Simulation summary

| Compound | Case | Theory | Remark | Solution energy (against bulk Be) [eV] | Solution energy at the easiest hop's saddle (against bulk Be) [eV] |
|---|---|---|---|---|---|
| Be_i in amorphous Ni₅₅W₄₅ | atom relaxed after insertion at the largest voids, unweighted mean over sites | RPBE on r2SCAN geometries | not checked against measurements; a learned potential made the glass | -0.45 | 0.68 |